DFT results

formula, case, theory, remark, ¹⁷O quadrupolar coupling constant C_Q [MHz]
non-crystalline InGaZnO4, "O atom (bonded to 2 In and 1 Zn; 2.80 Å from the defect) at interstitial H (charge -1; as H on metal; nearest metals Zn at 1.6 Å, Zn at 1.8 Å, Ga at 2.6 Å, Zn at 2.7 Å and In at 3.2 Å)", LAK on r²SCAN geometries, such values missed their lab check; a learned potential made the glass; usually not the lowest form at this charge, 3.77